Calculated properties

According to rigid-ion Morse (force field), cubic BaTiO3 (space group Pm-3m) (+1.8% shear strain between [001] and [110]) has an E_strained − E_unstrained of 1.692 meV per atom and a shear stress of 2.349 GPa.

According to PET-MAD-S 1.6 (machine-learned potential), ordered CdS₀.₂₅Se₀.₅Te₀.₂₅ (space group Pm, monoclinic) (under biaxial strain of +2% in the (001) plane, other dimensions fixed) has an E_strained − E_unstrained of 7.332 meV per atom and a mean in-plane stress σ∥ (positive = tensile) of 1.916 GPa.

At the MACE-MPA-0 (machine-learned potential) level, AgInI2 (space group I4/mcm) (-1% biaxial strain in the (110) plane) shows an E_strained − E_unstrained of 0.747 meV per atom and a mean in-plane stress σ∥ (positive = tensile) of -0.346 GPa.

According to MACE-MPA-0 (machine-learned potential), WCoCuAl (space group P4mm) (-1% uniaxial strain along [100]) has an E_strained − E_unstrained of 0.700 meV per atom and a uniaxial stress σ (positive in tension) of -1.750 GPa.